First-principles data

[rev-vdW-DF2//r²SCAN+rVV10] MgF₂(110), reaction MgH* + F* + SiH4(g) → MgH2* + SiH3F(g) at a top Mg atom (originally bonded to 5 F), surface unit cell of 1.58 nm² (remark: not checked against measurements; a state may be metastable): reaction energy of ligand uptake = 1.38 eV
[ωB97M-V//r²SCAN+rVV10] surface site with coordination number 5 on α-AlF₃(011̄2), reaction Al* + F* + Zn(C2H5)2(g) → Al(C2H5)* + ZnF(C2H5)(g) at a top Al atom (originally bonded to 5 F), surface unit cell of 1.92 nm² (remark: not checked against measurements; a state may be metastable): reaction energy of ligand uptake = 1.29 eV
[ωB97M-V//r²SCAN+rVV10] (0001) surface of fluorinated α-Al₂O₃, 10.2 F atoms/nm², reaction Al(acac)* + F* + Sn(acac)2(g) → Al(acac)2* + SnF(acac)(g) at a top Al atom (originally bonded to 3 F and 3 O), rebuilt surface geometry, in-plane cell area 1.37 nm² (remark: not checked against measurements; crowded by its periodic images; the starting site has a lower form; the surface has many rebuilt forms, and lower ones may exist): reaction energy of ligand uptake = -0.86 eV
[r²SCAN+rVV10] bare m-HfO₂(1̄11) surface, reaction Hf(SCH3)2* + CH3SH(g) → Hf(SCH3)3* + H* (on O) at a top Hf atom (originally bonded to 6 O), surface unit cell of 1.31 nm² (remark: not checked against measurements; a state may be metastable): reaction energy of ligand uptake = 0.21 eV
[ωB97M-V//r²SCAN+rVV10] wurtzite-type ZnO(101̄0), clean surface, reaction Zn(tfac)* + Htfac(g) → Zn(tfac)2* + H* (on O) (tfac = trifluoroacetylacetonate) at a top Zn atom (originally bonded to 3 O), surface unit cell of 1.34 nm² (remark: not checked against measurements; a state may be metastable; crowded by its periodic images): reaction energy of ligand uptake = -1.83 eV
[RPBE//r²SCAN+rVV10] bare (111) facet of bixbyite-structured In₂O₃, reaction In(HCOO)2* + HCOOH(g) → In(HCOO)3* + H* (on O) at a top In atom (originally bonded to 5 O), surface unit cell of 1.78 nm² (remark: not checked against measurements; a state may be metastable; the last uptake includes an O atom's return to its site): reaction energy of ligand uptake = -0.29 eV
[rev-vdW-DF2//r²SCAN+rVV10] HfF₄(100), reaction HfI* + F* + HI(g) → HfI2* + HF(g) at a top Hf atom (originally bonded to 6 F), surface unit cell of 1.52 nm² (remark: not checked against measurements; a state may be metastable): reaction energy of ligand uptake = 0.59 eV
[r²SCAN+rVV10] m-ZrO₂(1̄11) fluorinated to 18.0 F per nm², reaction ZrBr3* + F* + HBr(g) → ZrBr4* + HF(g) at a top Zr atom (originally bonded to already come out onto the surface, 6.4 Å from its site, and has 6 F), rebuilt surface geometry, in-plane cell area 1.33 nm² (remark: not checked against measurements; a state may be metastable; includes a rearrangement of the surface; the surface has many rebuilt forms, and lower ones may exist; the surface is metastable, as it has a lower form): reaction energy of ligand uptake = 0.46 eV
[HSE06-D3(BJ)//r²SCAN+rVV10] β-ZrF4(100) with one added ZrF4 unit, reaction Zr* + F* + Sn(acac)2(g) → Zr(acac)* + SnF(acac)(g) at the added Zr atom (originally bonded to 6 F), 1.54 nm² cell (remark: not checked against measurements): reaction energy of ligand uptake = -1.13 eV
[rev-vdW-DF2//r²SCAN+rVV10] bare (111) facet of bixbyite-structured Y₂O₃, reaction Y(hfac)2* + Hhfac(g) → Y(hfac)3* + H* (on O) at a top Y atom (originally bonded to 5 O), surface unit cell of 1.94 nm² (remark: not checked against measurements; a state may be metastable): reaction energy of ligand uptake = -2.21 eV
[rev-vdW-DF2//r²SCAN+rVV10] ZnF₂(110), reaction Zn* + F* + Ga(NMe2)3(g) → Zn(NMe2)* + GaF(NMe2)2(g) at a top Zn atom (originally bonded to 5 F), surface unit cell of 1.65 nm² (remark: not checked against measurements): reaction energy of ligand uptake = 0.21 eV
[RPBE//r²SCAN+rVV10] fluorinated anatase TiO₂(101) (10.3 F nm⁻²), reaction TiCl3* + F* + HCl(g) → TiCl4* + HF(g) at a top Ti atom (originally bonded to 4 O and 2 F), surface unit cell of 1.16 nm² (remark: not checked against measurements; a state may be metastable): reaction energy of ligand uptake = 0.40 eV
[rev-vdW-DF2//r²SCAN+rVV10] HfF₄(100), reaction Hf* + F* + CF3COOH(g) → Hf(CF3COO)* + HF(g) at a top Hf atom (originally bonded to 6 F), surface unit cell of 1.52 nm² (remark: not checked against measurements): reaction energy of ligand uptake = -0.02 eV
[rev-vdW-DF2//r²SCAN+rVV10] YF3(010), reaction Y* + F* + H(Me2amd)(g) → Y(Me2amd)* + HF(g) (Me2amd = N,N'-dimethylacetamidinate) at a top Y atom (originally bonded to 8 F), 1.66 nm² cell (remark: not checked against measurements): reaction energy of ligand uptake = 0.73 eV
[r²SCAN+rVV10] bare (0001) surface of hexagonal La₂O₃, reaction La(HCOO)* + HCOOH(g) → La(HCOO)2* + H* (on O) at a top La atom (originally bonded to 6 O), surface unit cell of 1.20 nm² (remark: not checked against measurements): reaction energy of ligand uptake = -2.22 eV
[RPBE//r²SCAN+rVV10] CuCl₂(001), reaction CuI* + Cl* + HI(g) → CuI2* + HCl(g) at a top Cu atom (originally bonded to 4 Cl), surface unit cell of 1.67 nm² (remark: not checked against measurements; a lower magnetic state may exist; its electronic state is in doubt): reaction energy of ligand uptake = -1.04 eV
[r²SCAN+rVV10] LaF₃(0001), reaction La(Me2amd)2* + F* + H(Me2amd)(g) → La(Me2amd)3* + HF(g) (Me2amd = N,N'-dimethylacetamidinate) at a top La atom (originally bonded to 9 F), surface unit cell of 1.33 nm² (remark: not checked against measurements; a state may be metastable; crowded by its periodic images): reaction energy of ligand uptake = 2.14 eV
[HSE06-D3(BJ)//r²SCAN+rVV10] fluorinated β-Ga₂O₃(010) with 11.6 F/nm², reaction Ga(SCH3)* + F* + CH3SH(g) → Ga(SCH3)2* + HF(g) at a top Ga atom (originally bonded to 3 F and 2 O), surface unit cell of 1.37 nm² (remark: not checked against measurements; a state may be metastable; the surface is metastable, as it has a lower form): reaction energy of ligand uptake = -0.30 eV
[rev-vdW-DF2//r²SCAN+rVV10] SnF₄(001), reaction SnCl2* + F* + HCl(g) → SnCl3* + HF(g) at a top Sn atom (originally bonded to 6 F), surface unit cell of 1.65 nm² (remark: not checked against measurements; a state may be metastable): reaction energy of ligand uptake = 0.35 eV
[r²SCAN+rVV10] bare m-ZrO₂(1̄11) surface, reaction Zr* + iPrOH(g) → Zr(OiPr)* + H* (on O) at a top Zr atom (originally bonded to 6 O), surface unit cell of 1.33 nm² (remark: not checked against measurements): reaction energy of ligand uptake = -1.89 eV
[rev-vdW-DF2//r²SCAN+rVV10] Ru(0001) with an adatom, reaction Ru(hfac)2* + Hhfac(g) → Ru(hfac)3* + 0.5 H2(g) at the added Ru atom (originally bonded to 3 Ru), surface unit cell of 1.57 nm² (remark: not checked against measurements; crowded by its periodic images; its electronic state is in doubt): reaction energy of ligand uptake = -1.03 eV
[RPBE//r²SCAN+rVV10] amorphous form of AlOF, reaction Al(NMe2)2* + F* + HNMe2(g) → Al(NMe2)3* + HF(g) at a top Al atom (originally bonded to 4 F and 2 O), rebuilt surface geometry, in-plane cell area 1.39 nm² (remark: not checked against measurements; a state may be metastable; one site of one small amorphous model): reaction energy of ligand uptake = 4.20 eV
[ωB97M-V//r²SCAN+rVV10] ScF₃(100) slab at its fivefold-coordinated site, reaction Sc(acac)2* + F* + Hacac(g) → Sc(acac)3* + HF(g) at a top Sc atom (originally bonded to 5 F), surface unit cell of 1.62 nm² (remark: not checked against measurements; a state may be metastable; crowded by its periodic images; includes a rearrangement of the surface): reaction energy of ligand uptake = 1.62 eV